First-principles data

Q: What does r2SCAN meta-GGA give for Y3ScGe4 [Cm]?
A: The average nearest-neighbor distance around Sc (CN = 7) is 2.987 Å and the average nearest-neighbor distance around Y (CN = 7) is 3.005 Å.